Computed values

1. indium zinc oxide (amorphous, 5 In per 1 Zn), In atom (bonded to 5 O; 3.80 Å from the defect) at interstitial H (charge +1; as a hydroxyl; nearest metals In at 2.4 Å, In at 2.6 Å, Zn at 2.8 Å, In at 2.8 Å and In at 2.8 Å): LAK on r2SCAN geometries (remark: such values missed their lab check, which had only other elements; a learned potential made the glass) ¹¹⁵In quadrupolar coupling constant C_Q -193 MHz
2. indium zinc oxide (amorphous, 1 In per 3 Zn), In atom (bonded to 5 O; to 4 O without the defect; 3.93 Å from the defect) at interstitial H (charge -1; as H on metal; nearest metals Zn at 1.6 Å, Zn at 1.7 Å, Zn at 2.8 Å, Zn at 3.1 Å and Zn at 3.2 Å): r²SCAN (remark: such values missed their lab check, which had only other elements; a learned potential made the glass; usually not the lowest form at this charge; includes a lasting rearrangement of the glass) ¹¹⁵In quadrupolar coupling constant C_Q -216 MHz, ηQ 0.08
3. indium zinc oxide (amorphous, 1 In per 1 Zn), In atom (bonded to 6 O; 3.65 Å from the defect) at an O vacancy holding two H (charge 0; as two H on metals; the missing O was bonded to 2 In and 2 Zn; nearest metals Zn at 2.0 Å, In at 2.1 Å, Zn at 2.5 Å, In at 2.7 Å and In at 3.4 Å): HSE06 on r2SCAN geometries (remark: such values missed their lab check, which had only other elements; a learned potential made the glass; the structure isn't a minimum in HSE06) ¹¹⁵In quadrupolar coupling constant C_Q 107 MHz
4. amorphous In-Zn oxide (In:Zn = 2:1), In atom (bonded to 5 O; 3.99 Å from the defect) at interstitial H (charge -1; as H on metal; nearest metals Zn at 1.6 Å, Zn at 2.2 Å, Zn at 2.7 Å, In at 2.8 Å and Zn at 3.0 Å): HSE06 on r2SCAN geometries (remark: such values missed their lab check, which had only other elements; a learned potential made the glass; usually not the lowest form at this charge; includes a lasting rearrangement of the glass) ¹¹⁵In quadrupolar coupling constant C_Q -89 MHz
5. amorphous In-Ga-Zn oxide (In:Ga:Zn = 1:1:2), In atom (bonded to 5 O; to 6 O without the defect; 3.88 Å from the defect) at an O vacancy with one H 4.8 Å away (charge -1; as H on metal; the missing O was bonded to 1 In and 2 Zn; the metals nearest to the vacant site are In at 1.4 Å, Zn at 2.0 Å, Zn at 2.5 Å, Zn at 3.1 Å and Zn at 3.3 Å): r²SCAN (remark: such values missed their lab check, which had only other elements; a learned potential made the glass; metals trap two of the electrons, and in HSE06 such forms are almost never as stable as charge +1) ¹¹⁵In quadrupolar coupling constant C_Q 268 MHz, ηQ 0.21
6. indium gallium oxide (amorphous, 2 In per 1 Ga), In atom (bonded to 5 O; 3.42 Å from the defect) at interstitial H (charge -1; as H on metal; nearest metals Ga at 1.6 Å, In at 2.5 Å, In at 2.8 Å, In at 3.0 Å and Ga at 3.2 Å): LAK on r2SCAN geometries (remark: such values missed their lab check, which had only other elements; a learned potential made the glass; usually not the lowest form at this charge) ¹¹⁵In quadrupolar coupling constant C_Q -125 MHz
7. amorphous In₂O₃, In atom (bonded to 5 O; 3.95 Å from the defect) at an O vacancy with one H 3.8 Å away (charge -1; as H on metal; the missing O was bonded to 3 In; the metals nearest to the vacant site are In at 1.8 Å, In at 1.9 Å, In at 2.2 Å, In at 3.5 Å and In at 3.5 Å): LAK on r2SCAN geometries (remark: such values missed their lab check, which had only other elements; a learned potential made the glass; it may ionize in a larger cell; metals trap two of the electrons, and in HSE06 such forms are almost never as stable as charge +1) ¹¹⁵In quadrupolar coupling constant C_Q 224 MHz
8. amorphous mixed oxide of indium, gallium and zinc in the atomic proportions 2:1:3, In atom (bonded to 6 O; to 5 O without the defect; 3.84 Å from the defect) at an O vacancy holding two H (charge +2; as one H on metal and a hydroxyl; the missing O was bonded to 2 In and 2 Zn; nearest metals In at 2.1 Å, In at 2.2 Å, Zn at 2.6 Å, Zn at 3.1 Å and Zn at 3.2 Å): r²SCAN (remark: such values missed their lab check, which had only other elements; a learned potential made the glass) ¹¹⁵In quadrupolar coupling constant C_Q 89 MHz, ηQ 0.63
9. amorphous mixed oxide of indium, gallium and zinc in the atomic proportions 2:1:1, In atom (with a share of the trapped electrons; neighbours O at 2.14, 2.23, 2.23 and 2.54 Å; nearest metal Ga at 2.80 Å; 1.75 Å from the defect) at an O vacancy with one H 2.1 Å away (charge -1; as H on metal; the missing O was bonded to 2 In and 1 Ga; the metals nearest to the vacant site are Ga at 1.5 Å, In at 1.7 Å, In at 2.3 Å, Ga at 3.8 Å and In at 3.9 Å): HSE06 on r2SCAN geometries (remark: such values missed their lab check, which had only other elements; a learned potential made the glass; metals trap two of the electrons, and in HSE06 such forms are almost never as stable as charge +1) ¹¹⁵In quadrupolar coupling constant C_Q -391 MHz, ηQ 0.30
10. amorphous mixed oxide of indium, gallium and zinc in the atomic proportions 3:1:1, In atom (bonded to 5 O; 3.06 Å from the defect) at interstitial H (charge -1; as H on metal; nearest metals Zn at 1.6 Å, Ga at 1.8 Å, In at 3.1 Å, In at 3.3 Å and In at 3.3 Å): LAK on r2SCAN geometries (remark: such values missed their lab check, which had only other elements; a learned potential made the glass; usually not the lowest form at this charge) ¹¹⁵In quadrupolar coupling constant C_Q 229 MHz
11. amorphous mixed oxide of indium, gallium and zinc in the atomic proportions 4:1:1, In atom (bonded to 6 O; 3.40 Å from the defect) at interstitial H (charge -1; as a hydroxyl; nearest metals Zn at 2.3 Å, In at 2.6 Å, In at 2.6 Å, Zn at 2.9 Å and In at 3.0 Å): HSE06 on r2SCAN geometries (remark: such values missed their lab check, which had only other elements; a learned potential made the glass; it may ionize in a larger cell; metals trap two of the electrons, and in HSE06 such forms are almost never as stable as charge +1) ¹¹⁵In quadrupolar coupling constant C_Q -197 MHz
12. amorphous InGaZnO₄, In atom (with a share of the trapped electrons; neighbours O at 2.07, 2.22 and 2.28 Å; nearest metal Zn at 3.05 Å; 2.08 Å from the defect) at an O vacancy holding one H (charge -1; as H on metal; the missing O was bonded to 3 In and 1 Zn; nearest metals In at 2.1 Å, In at 2.1 Å, In at 2.4 Å, Zn at 2.4 Å and Zn at 3.0 Å): r²SCAN (remark: such values missed their lab check, which had only other elements; a learned potential made the glass; it may ionize in a larger cell; metals trap two of the electrons, and in HSE06 such forms are almost never as stable as charge +1) ¹¹⁵In quadrupolar coupling constant C_Q -351 MHz, ηQ 0.36
13. amorphous mixed oxide of indium, gallium and zinc in the atomic proportions 5:1:3, In atom (bonded to 6 O; 3.61 Å from the defect) at an O vacancy holding one H (charge -1; as H on metal; the missing O was bonded to 1 In, 1 Ga and 1 Zn; nearest metals Zn at 1.5 Å, In at 2.1 Å, Ga at 2.5 Å, Zn at 3.3 Å and Zn at 3.4 Å): LAK on r2SCAN geometries (remark: such values missed their lab check, which had only other elements; a learned potential made the glass; it may ionize in a larger cell; metals trap two of the electrons, and in HSE06 such forms are almost never as stable as charge +1; the sign means little, as η is near 1) ¹¹⁵In quadrupolar coupling constant C_Q 119 MHz
14. amorphous In-Ga-Zn oxide (In:Ga:Zn = 10:1:1), In atom (with a share of the trapped electrons; neighbours O at 2.14, 2.24, 2.24, 2.32 and 2.35 Å; nearest metal In at 2.93 Å; 2.67 Å from the defect) at interstitial H (charge -1; as a hydroxyl; nearest metals In at 2.5 Å, In at 2.7 Å, In at 2.8 Å, Ga at 2.8 Å and Ga at 2.9 Å): LAK on r2SCAN geometries (remark: such values missed their lab check, which had only other elements; a learned potential made the glass; it may ionize in a larger cell; metals trap two of the electrons, and in HSE06 such forms are almost never as stable as charge +1) ¹¹⁵In quadrupolar coupling constant C_Q -198 MHz, ηQ 0.52
15. amorphous mixed oxide of indium, gallium and zinc in the atomic proportions 2:3:1, In atom (bonded to 5 O at 2.05 to 2.26 Å), defect-free, quenched sample 6: r²SCAN (remark: such values missed their lab check, which had only other elements; a learned potential made the glass; the sign means little, as η is near 1) ¹¹⁵In quadrupolar coupling constant C_Q 162 MHz, ηQ 0.97
16. indium gallium oxide (amorphous, 3 In per 1 Ga), In atom (bonded to 5 O and 1 H; to 6 O without the defect; 2.30 Å from the defect) at interstitial H (charge -1; as H on metal; nearest metals In at 1.8 Å, In at 2.1 Å, In at 2.3 Å, In at 2.8 Å and In at 3.5 Å): LAK on r2SCAN geometries (remark: such values missed their lab check, which had only other elements; a learned potential made the glass; usually not the lowest form at this charge) ¹¹⁵In quadrupolar coupling constant C_Q 165 MHz
17. amorphous mixed oxide of indium, gallium and zinc in the atomic proportions 5:1:6, In atom (bonded to 5 O; 2.55 Å from the defect) at interstitial H (charge +1; as a hydroxyl; nearest metals Zn at 2.4 Å, In at 2.5 Å, In at 2.6 Å, In at 2.7 Å and In at 3.0 Å): LAK on r2SCAN geometries (remark: such values missed their lab check, which had only other elements; a learned potential made the glass; the structure isn't a minimum in HSE06) ¹¹⁵In quadrupolar coupling constant C_Q -205 MHz
18. amorphous In-Ga-Zn oxide (In:Ga:Zn = 3:2:1), In atom (with a share of the trapped electrons; neighbours O at 2.08, 2.13 and 2.18 Å; nearest metal In at 2.95 Å; 4.0 Å from the defect) at an O vacancy holding one H (charge -1; as H on metal; the missing O was bonded to 2 In, 1 Ga and 1 Zn; nearest metals Ga at 1.9 Å, Zn at 2.1 Å, In at 2.2 Å, In at 2.4 Å and In at 3.6 Å): LAK on r2SCAN geometries (remark: such values missed their lab check, which had only other elements; a learned potential made the glass; it may ionize in a larger cell; metals trap two of the electrons, and in HSE06 such forms are almost never as stable as charge +1) ¹¹⁵In quadrupolar coupling constant C_Q -188 MHz, ηQ 0.85